Calculated properties

Q: What does r2SCAN meta-GGA give for a (100) slab of monoclinic ordered Sn0.25Si0.75 (C2/m, #12) (13.2 Å film with H-terminated surfaces)?
A: The conduction band minimum below the vacuum level is 3.70 eV.

Q: What does r2SCAN meta-GGA give for a (10-10) slab of trigonal Li2SnF6 (P-31m, #162) (thickness t = 8.7 Å)?
A: The conduction band minimum below the vacuum level is 2.82 eV.

Task: estimate the HSE06@PBE result for the (010) surface of Ge2N2O (Cmc21) (11.7 Å film).
Answer: conduction band minimum below the vacuum level 4.51 eV

Q: What does HSE06@PBE give for a (010) slab of orthorhombic ordered Ge0.5Si0.5O2 (P21212, #18) (thickness t = 4.7 Å)?
A: The conduction band minimum below the vacuum level is 3.40 eV.

Task: estimate the DFT (PBEsol) result for the (001) surface of diamond cubic Si (Fd-3m) (8.2 Å film, hydrogen-capped).
Answer: conduction band minimum below the vacuum level 3.75 eV

Q: What does DFT (PBEsol) give for a (010) slab of orthorhombic In2AlP3 (Imm2, #44) (thickness t = 6.1 Å)?
A: The conduction band minimum below the vacuum level is 4.68 eV.

Task: estimate the PBE+D3(BJ) result for a freestanding sheet of tetragonal SrSbSe2F (P4/nmm, #129) (1L).
Answer: conduction band minimum below the vacuum level 4.76 eV

Task: estimate the DFT (PBEsol) result for a (010) slab of fergusonite LaNbO4 (thickness t = 11.4 Å).
Answer: conduction band minimum below the vacuum level 3.24 eV

Task: estimate the r2SCAN meta-GGA result for a freestanding sheet of hexagonal BP (P63/mmc, #194) (2-layer slab).
Answer: conduction band minimum below the vacuum level 4.67 eV

Task: estimate the DFT (PBEsol) result for the (010) surface of NbVO5 (Cm) (3.7 Å film).
Answer: conduction band minimum below the vacuum level 4.63 eV

Task: estimate the PBEsol+D3(BJ) result for a (11-20) slab of rhombohedral ordered InP0.5As0.5 (R3m, #160) (thickness t = 6.4 Å).
Answer: conduction band minimum below the vacuum level 4.53 eV

Q: What does DFT (PBE) give for a (010) slab of monoclinic ordered Mg0.2Cd0.8S0.2Te0.8 (Cm, #8) (thickness t = 9.1 Å)?
A: The conduction band minimum below the vacuum level is 3.93 eV.